Calculated properties

a-Nb0.6Ba0.4O1.9 in contact with 4H-SiC was studied in dielectric-dependent PBE0 (remark: a learned potential made the glass), where its calculated energy gap of the insulator equals 5.84 eV.
Within dielectric-dependent PBE0, a-Hf0.6La0.4O1.54N0.17 in contact with gallium nitride (remark: a learned potential made the glass) is found to have a calculated energy gap of the insulator of 4.84 eV.